Simulation summary

compound	space group	functional	ω_p [eV]	rms band velocity at the Fermi level [×10⁵ m/s]	ρλ [×10⁻¹⁶ Ω m²]	lowest plasma frequency ω_p [eV]	maximum plasma frequency [eV]	resistivity × MFP along the best axis [×10⁻¹⁶ Ω m²]
GaMnMo2N	P4/mmm	r2SCAN meta-GGA	4.53	4.51	11.5	3.80	4.85	10.6
PuNiTlS3	Cmcm	r2SCAN meta-GGA	0.39	0.75	289	0.12	0.62	121